BaSr₂Ir (space group Cmcm, no. 63) by r²SCAN+rVV10 -> mean ε2 over 800–2500 nm (interband only, no Drude term) 19
Ir₄Pt (space group Immm, no. 71) by DFT (r2SCAN) -> mean ε2 over 800–2500 nm (interband only, no Drude term) 73
Y₆PtZn₅ (space group Cmmm, no. 65) by DFT (r2SCAN) -> mean ε2 over 800–2500 nm (interband only, no Drude term) 27
YPtP (space group P6₃/mmc, no. 194) by DFT (r2SCAN) -> mean ε2 over 800–2500 nm (interband only, no Drude term) 19
HfPd6Cu5 (space group Cmmm) by DFT (r2SCAN) -> mean ε2 over 800–2500 nm (interband only, no Drude term) 31
SrYNi2P2 (space group P63/mmc) by DFT (r2SCAN) -> mean ε2 over 800–2500 nm (interband only, no Drude term) 20
Zr₆PdBi₂ (space group P-62m, no. 189) by DFT (r2SCAN) -> mean ε2 over 800–2500 nm (interband only, no Drude term) 34
LaRh₂B₂ (space group I4/mmm, no. 139) by DFT (r2SCAN) -> mean ε2 over 800–2500 nm (interband only, no Drude term) 16
VRh₃Zn₂ (space group Cmmm, no. 65) by DFT (r2SCAN) -> mean ε2 over 800–2500 nm (interband only, no Drude term) 34
La₃Mg₇Sn₄ (space group C2/m, no. 12) by DFT (r2SCAN) -> mean ε2 over 800–2500 nm (interband only, no Drude term) 32
NbCo₂Cu (space group P4/mmm, no. 123) by DFT (r2SCAN) -> mean ε2 over 800–2500 nm (interband only, no Drude term) 40
HfPd6Sb (space group P4/mmm) by DFT (r2SCAN) -> mean ε2 over 800–2500 nm (interband only, no Drude term) 27